1. one Re atom on free-standing monolayer 1H-MoS2 with O in place of both S atoms of one column: r2SCAN+rVV10 (remark: not checked against measurements) through-sheet diffusion barrier from the deepest site 3.33 eV
2. one rhenium atom on an unsupported, defect-free monolayer of 1T-ZrS2: rev-vdW-DF2 on r2SCAN+rVV10 geometries (remark: not checked against measurements) through-sheet diffusion barrier from the deepest site 1.62 eV
3. one cesium atom on an unsupported hexagonal BN monolayer with a 21.8° tilt boundary of five- and seven-membered rings, with N-N bonds: HSE06+rVV10 on r2SCAN+rVV10 geometries (remark: not checked against measurements) through-sheet diffusion barrier from the deepest site 9.98 eV